Calculated properties

a 5-atom Au cluster on α-cristobalite SiO2(101) with 4.9 single silanols per nm², lowest form found, unreacted with the surface | DFT-PBEsol (remark: the same calculation in r2SCAN+rVV10 missed its lab check) | binding energy per atom relative to isolated adatoms (positive = bound) 1.70 eV | energy per atom above the bulk-metal reference 1.58 eV | E_bind per atom, free-atom reference (positive = stable) 2.15 eV | reaction energy for dissociation into adsorbed fragments of 3 and 2 atoms 1.56 eV
W4 adsorbed on single-layer 1T-PtSe2, lowest form found, unreacted with the surface | HSE06+D3(BJ)//r²SCAN+rVV10 (remark: the same calculation in r2SCAN+rVV10 missed its lab check; includes a reaction with the surface; rests on an intact structure that is metastable against reacting with the surface) | binding energy per atom relative to isolated adatoms (positive = bound) -1.84 eV
5-atom Ni nanocluster on the CH3-capped Si(111) surface, one CH3 per top Si atom, lowest form found, unreacted with the surface | r²SCAN+rVV10 (remark: this method missed its lab check; an atom lies within the surface; may include a change of the surface itself; a larger cell may hold a lower, longer shape; the flat form isn't level) | binding energy per atom relative to isolated adatoms (positive = bound) 0.01 eV | dissociation energy for loss of one atom as an isolated adatom 0.42 eV
cluster of 5 In atoms on graphene, lowest form found, unreacted with the surface | DFT-PBEsol (remark: the same calculation in r2SCAN+rVV10 missed its lab check) | binding energy per atom relative to isolated adatoms (positive = bound) 0.62 eV | dissociation energy for loss of one atom as an isolated adatom 1.06 eV | E_bind per atom, free-atom reference (positive = stable) 1.58 eV | reaction energy for dissociation into adsorbed fragments of 3 and 2 atoms 2.13 eV
cluster of 2 Au atoms on Ti(0001), lowest form found, unreacted with the surface | DFT-PBEsol (remark: the same calculation in r2SCAN+rVV10 missed its lab check; the program warned about an electronic state; the slab's magnetism may be an artefact) | binding energy per atom relative to isolated adatoms (positive = bound) -0.03 eV | dissociation energy for loss of one atom as an isolated adatom -0.06 eV | energy per atom above the bulk-metal reference -0.93 eV | E_bind per atom, free-atom reference (positive = stable) 4.67 eV
cluster of 2 Al atoms on Ta(110), lowest form found, unreacted with the surface | r²SCAN+rVV10 (remark: this method missed its lab check) | binding energy per atom relative to isolated adatoms (positive = bound) 0.17 eV | dissociation energy for loss of one atom as an isolated adatom 0.33 eV | energy per atom above the bulk-metal reference -0.40 eV | E_bind per atom, free-atom reference (positive = stable) 4.14 eV
cluster of 4 In atoms on Cu(100), lowest form found, unreacted with the surface | DFT-PBEsol (remark: the same calculation in r2SCAN+rVV10 missed its lab check) | binding energy per atom relative to isolated adatoms (positive = bound) 0.04 eV | dissociation energy for loss of one atom as an isolated adatom 0.10 eV | E_bind per atom, free-atom reference (positive = stable) 3.17 eV | reaction energy for dissociation into adsorbed fragments of 2 and 2 atoms 0.09 eV
W_6/TaC(100) (clean surface), lowest form found, unreacted with the surface | r²SCAN+rVV10 (remark: this method missed its lab check; a larger cell may hold a lower, longer shape) | binding energy per atom relative to isolated adatoms (positive = bound) 2.17 eV | energy per atom above the bulk-metal reference 1.90 eV | E_bind per atom, free-atom reference (positive = stable) 6.46 eV | reaction energy for dissociation into adsorbed fragments of 4 and 2 atoms 2.41 eV | reaction energy for dissociation into adsorbed fragments of 3 and 3 atoms 3.89 eV
a 3-atom Mo cluster on bare GaN(10-10), lowest form found, unreacted with the surface | r²SCAN+rVV10 (remark: this method missed its lab check; rests on an intact structure that is metastable against reacting with the surface) | binding energy per atom relative to isolated adatoms (positive = bound) 1.00 eV | dissociation energy for loss of one atom as an isolated adatom 1.07 eV | energy per atom above the bulk-metal reference 2.38 eV | E_bind per atom, free-atom reference (positive = stable) 3.61 eV
2-atom Au cluster on bare W-terminated WC(0001), lowest form found, unreacted with the surface | r²SCAN+rVV10 (remark: this method missed its lab check) | binding energy per atom relative to isolated adatoms (positive = bound) -0.04 eV | dissociation energy for loss of one atom as an isolated adatom -0.08 eV | energy per atom above the bulk-metal reference -0.30 eV | E_bind per atom, free-atom reference (positive = stable) 4.12 eV
Re_3/ML-WSe2 (ML = monolayer), lowest form found, unreacted with the surface | DFT-PBEsol (remark: the same calculation in r2SCAN+rVV10 missed its lab check; rests on an intact structure that is metastable against reacting with the surface) | binding energy per atom relative to isolated adatoms (positive = bound) 2.66 eV | dissociation energy for loss of one atom as an isolated adatom 4.13 eV | energy per atom above the bulk-metal reference 4.61 eV | E_bind per atom, free-atom reference (positive = stable) 4.18 eV
a 6-atom Pt cluster on Mo(110), lowest form found, unreacted with the surface | DFT-PBEsol (remark: the same calculation in r2SCAN+rVV10 missed its lab check) | binding energy per atom relative to isolated adatoms (positive = bound) 0.23 eV | dissociation energy for loss of one atom as an isolated adatom 0.32 eV | energy per atom above the bulk-metal reference -0.72 eV | reaction energy for dissociation into adsorbed fragments of 4 and 2 atoms 0.56 eV | reaction energy for dissociation into adsorbed fragments of 3 and 3 atoms 0.59 eV
6-atom Ni cluster on the bare m-HfO2(-111) surface, lowest form found, unreacted with the surface | r²SCAN+rVV10 (remark: this method missed its lab check; rests on an intact structure that is metastable against reacting with the surface) | binding energy per atom relative to isolated adatoms (positive = bound) 1.21 eV
Ti_6/ML-MoS2 (ML = monolayer), lowest form found, unreacted with the surface | DFT-PBEsol (remark: the same calculation in r2SCAN+rVV10 missed its lab check; rests on an intact structure that is metastable against reacting with the surface) | binding energy per atom relative to isolated adatoms (positive = bound) 1.49 eV | dissociation energy for loss of one atom as an isolated adatom 1.51 eV | energy per atom above the bulk-metal reference 1.30 eV | E_bind per atom, free-atom reference (positive = stable) 4.52 eV | reaction energy for dissociation into adsorbed fragments of 4 and 2 atoms 2.04 eV | reaction energy for dissociation into adsorbed fragments of 3 and 3 atoms -0.17 eV
3-atom In cluster on the bare (001) surface of tetragonal, β-Mo2N-type W2N, lowest form found, unreacted with the surface | RPBE (remark: the same calculation in r2SCAN+rVV10 missed its lab check; the surface is metastable, as it has a lower form) | binding energy per atom relative to isolated adatoms (positive = bound) -0.01 eV | dissociation energy for loss of one atom as an isolated adatom 0.19 eV | E_bind per atom, free-atom reference (positive = stable) 2.50 eV
Ir3/Ir(111), lowest form found, unreacted with the surface | DFT-PBEsol (remark: the same calculation in r2SCAN+rVV10 missed its lab check) | binding energy per atom relative to isolated adatoms (positive = bound) 0.69 eV | dissociation energy for loss of one atom as an isolated adatom 1.22 eV | energy per atom above the bulk-metal reference 1.55 eV | E_bind per atom, free-atom reference (positive = stable) 6.83 eV